Computed values

Q: What does r2SCAN+rVV10 give for the reaction GaCl3(g) + H* → GaCl2* + HCl(g) (exchange with a surface group; the molecule's Cl atom bonds to the surface group's H atom, and the rest of the molecule stays on the surface) at a surface Ga atom on H-terminated GaN(0001) (H-covered to 0.75 monolayer, 1.05 nm² periodic surface cell)?
A: The Cl-H distance at the transition state (a bond that the reaction forms) is 1.66 Å, the Ga-H distance at the transition state (a bond that the reaction breaks) is 1.99 Å, the Ga-Cl distance at the transition state (a bond that the reaction breaks) is 2.48 Å and the lower bound on the transition state's imaginary frequency is 935 cm-1.

Q: What does r2SCAN+rVV10 give for the reaction Cl* + H* → HCl(g) (recombinative desorption) at neighbouring atoms of two dimers in one row (Ge-Cl and Ge-H) on otherwise clean Si(001)-(2×1) with a Ge top layer (surface cell area 2.36 nm²)?
A: The Cl-H distance at the transition state (a bond that the reaction forms) is 1.42 Å, the Ge-H distance at the transition state (a bond that the reaction breaks) is 2.08 Å, the Ge-Cl distance at the transition state (a bond that the reaction breaks) is 2.60 Å and the lower bound on the transition state's imaginary frequency is 54 cm-1.

Task: estimate the r2SCAN+rVV10 result for the reaction Cl* + H* → HCl(g) (recombinative desorption) at neighbouring atoms of two dimers in one row (Si-Cl and Si-H) on otherwise H-covered Si(001)-2×1, with one Sb atom in the nearest like top site that isn't bonded to the site (no H on Sb, 2.36 nm² cell).
Answer: Cl-H distance at the transition state (a bond that the reaction forms) 1.34 Å, Si-H distance at the transition state (a bond that the reaction breaks) 2.22 Å, Si-Cl distance at the transition state (a bond that the reaction breaks) 3.38 Å and lower bound on the transition state's imaginary frequency 124 cm-1